crystal	system	theory	remark	N 1s binding energy (referenced to the vacuum level of the adsorbate-free surface, calibrated to one measured line) [eV]	XPS chemical shift of N 1s from the substrate component [eV]
β-Si3N4(10-10) surface with 4.5 NH2 and 4.5 NH groups per nm²	surface N atom (bonded to 2 H and Si, and to Si of the adsorbate; donating an H bond to N; level with the adsorbate-free surface's top heavy atom; one of 2 alike) beside intact adsorbed SiH2Cl2, coverage 0.76 per nm²	HSE06 ΔSCF on r2SCAN+rVV10 geometries	its lab check passed, but had no case like this	403.44	2.04